DFT results

When WOI adsorbed on Si-terminated tetragonal WSi2(112) is calculated with detailed balance with unit sticking on r2SCAN+rVV10//rev-vdW-DF2 (remark: the same calculation in rev-vdW-DF2 missed its lab check on binding energies), the log10(k<sub>des</sub>/s⁻¹) at 200 °C is -48.8, the log10(k<sub>des</sub>/s⁻¹) at 300 °C is -37.0 and the log10(k<sub>des</sub>/s⁻¹) at 400 °C is -28.8.

When Mo/N-terminated β-Mo<sub>2</sub>N(001) with adsorbed C<sub>2</sub>H<sub>2</sub> is calculated with detailed balance with unit sticking on r2SCAN+rVV10//rev-vdW-DF2 (remark: the same calculation in rev-vdW-DF2 missed its lab check on binding energies), the log10(k<sub>des</sub>/s⁻¹) at 200 °C is -14.6, the log10(k<sub>des</sub>/s⁻¹) at 300 °C is -9.2 and the log10(k<sub>des</sub>/s⁻¹) at 400 °C is -5.4.

When MoBr<sub>4</sub>* on Mo(321) is calculated with detailed balance with unit sticking on RPBE//rev-vdW-DF2 (remark: the same calculation in rev-vdW-DF2 missed its lab check on binding energies), the log10(k<sub>des</sub>/s⁻¹) at 200 °C is -27.5, the log10(k<sub>des</sub>/s⁻¹) at 300 °C is -19.6 and the log10(k<sub>des</sub>/s⁻¹) at 400 °C is -14.1.

We ran detailed balance with unit sticking on r2SCAN+rVV10//rev-vdW-DF2 on SiI3N(C(CH3)(NCH(CH3)2))(CH(CH3)2) adsorbed on Co/Si-terminated CoSi(100) (remark: the same calculation in rev-vdW-DF2 missed its lab check on binding energies; an adsorbate has partly split; a lower, chelated state may have been missed; the slab's lower magnetic state isn't used) and found that its log10(k<sub>des</sub>/s⁻¹) at 200 °C is -10.0, its log10(k<sub>des</sub>/s⁻¹) at 300 °C is -5.0 and its log10(k<sub>des</sub>/s⁻¹) at 400 °C is -1.5.